Simulation summary

Calculations on AlB2N3 in P6_3/m with HSE06 yield a me* of 0.42 mₑ. Calculations on F in R-3m (at a pressure of 6 GPa) with LDA yield a me* of 1.21 mₑ. Calculations on Ga4B3As7 in R3m with MS1 yield a me* of 0.17 mₑ. With LDA, we obtain for Ba3ZnO4 in Amm2 a me* of 0.42 mₑ. With HSE06, we obtain for LiAcFeH6 in P3m1 (under uniaxial strain of -1.5% in the [0001] direction) a me* of 0.98 mₑ. With HSE06, we obtain for CdHgZn2Te2Se2 in P1 a me* of 0.09 mₑ. With r2SCAN, we obtain for In2AlGa2P4As in Cm (-1.2% uniaxial strain along [100]) a me* of 0.13 mₑ. With SCAN, we obtain for SrZnYTaO6 in F-43m a me* of 0.77 mₑ. Calculations on Sr3HfTiMnO9 in P3m1 with PBEsol (remark: doubtful) yield a me* of 0.69 mₑ. With GLLB-SC, we obtain for GeIBr2 in C2/m (at a pressure of 1 GPa) a me* of 1.11 mₑ. With LDA, we obtain for face-centered cubic Kr a me* of 0.46 mₑ. Experiment gives Kr (Fm-3m) an electron mass of 0.5 m_e (solid, from Wannier series of methyl iodide impurity, impurity absorption spectra). Calculations on CS14 in R-3m (+3% biaxial strain in the (0001) plane, other dimensions held) with r2SCAN yield a me* of 0.76 mₑ.